Simulation summary

compound	space group	case	functional	result	lab value
Sb2O5	Cmmm	-	DFT-PBEsol	lattice constant a 3.936 angstrom; unit-cell parameter b 12.88 angstrom; unit cell dimension c 3.818 angstrom; mass density 5.551 g/cm^3; average nearest-neighbor distance 1.945 angstrom	Sb2O5 (C2/c): density = 6.7 g/cm³
Nb7V	P2/m	+1.6% uniaxial strain along [010]	DFT-PBEsol	lattice constant a 2.799 angstrom; unit-cell parameter b 9.242 angstrom; unit cell dimension c 5.342 angstrom; mass density 8.570 g/cm^3; average nearest-neighbor distance 2.756 angstrom; minimum first-shell distance around Nb 2.743 angstrom	-
WReO6	Pmma	-	rev-vdW-DF2	mass density 7.713 g/cm^3; average nearest-neighbor distance 1.821 angstrom; lattice constant a 3.776 angstrom; unit-cell parameter b 3.786 angstrom; unit cell dimension c 14.04 angstrom; average of the 5 shortest interatomic distances from the Re site 1.888 angstrom	-
HfTi3VN5	R3m	-	DFT-PBE	average volume per atom 10 Å³ per atom	-